First-principles data

With r2SCAN ΔSCF on r2SCAN+rVV10 geometries, we obtain for a Ru atom (in C12H13Ru; bonded to 7 C, and to 2 Al and Ru of the surface) of reacted (benzene)(1,3-cyclohexadiene)ruthenium (split into C12H13Ru (on Al and Ru) and H (on Ru)) on clean (110) surface of RuAl (1.00 nm⁻² coverage) (remark: not checked against measurements; other products may be lower; less sure for a transition metal in a compound) a core-level Ru 3d5/2 binding-energy shift (relative to Ru bonded to 10 C in gaseous Ru(C6H6)(chd), after adding the adsorbate-free surface's work function) of -0.76 eV, an initial-state part of the Ru 3d5/2 shift (relative to Ru bonded to 10 C in gaseous Ru(C6H6)(chd), after adding the adsorbate-free surface's work function) of 1.64 eV and a final-state (screening) part of the Ru 3d5/2 shift (relative to Ru bonded to 10 C in gaseous Ru(C6H6)(chd), after adding the adsorbate-free surface's work function) of -2.40 eV.